First-principles data

Q: What does r2SCAN give for a Ga atom (bonded to 5 O at 1.85 to 2.31 Å) in In-Ga-Zn oxide (amorphous, 4:2:3 metal atomic ratio) (defect-free, melt-quenched sample 6) (remark: such values missed their lab check; a learned potential made the glass)?
A: The quadrupole coupling C_Q of ⁷¹Ga is 16.9 MHz and the field-gradient asymmetry η is 0.20.

Q: What does LAK on r²SCAN geometries give for a Ga atom (bonded to 4 O; 2.51 Å from the defect) at an O vacancy holding two H (charge +2; as one H on metal and a hydroxyl; the missing O was bonded to 1 In and 2 Ga; nearest metals Ga at 1.7 Å, In at 2.2 Å, Ga at 2.5 Å, Zn at 3.0 Å and Ga at 3.5 Å) in amorphous InGaZnO4 with a low mass density of 5.53 g cm⁻³ (remark: such values missed their lab check; a learned potential made the glass)?
A: The quadrupole coupling C_Q of ⁷¹Ga is 18.1 MHz.